GGA-PBEsol gives the (100) face of Fe1 Mn1 Si2 Y1 (space group I-4m2) (7.7 Å film) a DOS within ~0.2 eV of E_F of 0.734 states/eV per atom, a spin polarization ratio near the Fermi energy of -25.45 % and a maximum local spin moment of 2.694 μB.
r²SCAN predicts that a (110) film of Fe2Ge (about 11 Å thick, with Mn for the outermost Fe) has a DOS within ~0.2 eV of E_F of 0.583 states/eV per atom, a spin polarization ratio near the Fermi energy of -41.70 % and a maximum local spin moment of 3.612 μB.
vdW-DF2 gives the (110) face of Cr1 Mn1 Ti1 V1 (space group P4mm) (10.2 Å film) (remark: doubtful: the cells may be in different spin or electronic states, so their differences needn't come from the stated change) a DOS within ~0.2 eV of E_F of 1.256 states/eV per atom.
HSE predicts that a thin film exposing the (101) face of Cu3 O6 Sr2 Y1 (about 11 Å thick (on the ordered crystal's own axes), with Ag for the outermost Cu) (remark: doubtful) has a DOS within ~0.2 eV of E_F of 0.141 states/eV per atom.
HSE predicts that the (10-10) surface of Mg4Pt2PdAu (space group R-3m) (3.9 Å film) (remark: doubtful) has a DOS within ~0.2 eV of E_F of 0.265 states/eV per atom.
optPBE-vdW gives Co (space group P6/mmm) a DOS within ~0.2 eV of E_F of 0.754 states/eV per atom, a ⟨v_F⟩ of 3.419 10⁵ m/s, a spin polarization ratio near the Fermi energy of -59.51 % and a maximum local spin moment of 1.663 μB. In experiments on Co (phase not stated), the ordered moment is 1.71 μB (for Co, net of 3d and 4s parts, neutron diffraction).
GGA-PBEsol gives the (100) face of Al4 Ti2 Y1 (space group I4/mmm) (6.8 Å film) a DOS within ~0.2 eV of E_F of 1.188 states/eV per atom.
LDA predicts that the (001) face of Ge2 La1 Ni1 (space group Cmcm) (8.4 Å film) has a DOS within ~0.2 eV of E_F of 0.611 states/eV per atom.
LDA gives the (100) face of ordered In0.75Al0.25Sb (space group C2/m) (21.0 Å film) a DOS within ~0.2 eV of E_F of 0.506 states/eV per atom.
HSE gives a (100) film of LaNiCuSi2 (about 8 Å thick (on the ordered crystal's own axes), with Au for the outermost Cu) a DOS within ~0.2 eV of E_F of 0.441 states/eV per atom.
LDA predicts that Co1 Ir2 Zn1 (space group P4mm) has a DOS within ~0.2 eV of E_F of 0.977 states/eV per atom, a ⟨v_F⟩ of 3.180 10⁵ m/s, a spin polarization ratio near the Fermi energy of 5.49 % and a maximum local spin moment of 0.672 μB.
GGA-PBEsol gives the (311) surface of L12 MnPt3 (space group Pm-3m) (3.5 Å film) a DOS within ~0.2 eV of E_F of 1.119 states/eV per atom, a spin polarization ratio near the Fermi energy of 19.31 % and a maximum local spin moment of 4.069 μB.
r2SCAN+rVV10 predicts that Ni3 V1 (space group Pmmn) has a DOS within ~0.2 eV of E_F of 0.777 states/eV per atom.
HSE gives a (110) film of Ba2Zn (about 12 Å thick, with Hf for the outermost Ba) a DOS within ~0.2 eV of E_F of 0.678 states/eV per atom.
GGA-PBEsol gives Fe2 Ni2 Pd1 (space group P4/mbm) a DOS within ~0.2 eV of E_F of 0.730 states/eV per atom, a spin polarization ratio near the Fermi energy of -58.09 % and a maximum local spin moment of 2.796 μB.
GGA-PBEsol predicts that the (100) face of In1 Ni2 Pu2 (space group P4/mbm) (7.1 Å film) (remark: not the ground state) has a DOS within ~0.2 eV of E_F of 3.359 states/eV per atom, a spin polarization ratio near the Fermi energy of 84.36 % and a maximum local spin moment of 4.929 μB.
r²SCAN gives the (100) face of Ca1 Ga3 Zn1 (space group I-4m2) (8.3 Å film) a DOS within ~0.2 eV of E_F of 0.352 states/eV per atom.
HSEsol gives the (001) face of In6 Rh5 (space group Immm) (20.3 Å film) a DOS within ~0.2 eV of E_F of 0.325 states/eV per atom.
LDA predicts that the (100) face of ordered Sr0.5Ca0.5Si2 (space group I-4m2) (4.3 Å film) has a DOS within ~0.2 eV of E_F of 0.632 states/eV per atom.
r²SCAN gives the (110) face of Ru3 Ti4 W1 (space group P4/mmm) (8.6 Å film) a DOS within ~0.2 eV of E_F of 0.880 states/eV per atom.
optB88-vdW predicts that Pd2 Sn3 Y3 (space group P-62m) has a DOS within ~0.2 eV of E_F of 0.533 states/eV per atom.
r²SCAN gives a (10-10) film of Y4PdZn2Al (about 7 Å thick ({211} on the underlying cubic axes), with In for the outermost Al) a DOS within ~0.2 eV of E_F of 0.804 states/eV per atom.
GGA-PBEsol predicts that the (10-10) face of Ga1 Ni1 Ti1 (space group P-62m) (11.6 Å film) has a DOS within ~0.2 eV of E_F of 0.881 states/eV per atom.
HSE predicts that Al1 Mo1 Sb1 (space group I4mm) has a DOS within ~0.2 eV of E_F of 0.051 states/eV per atom.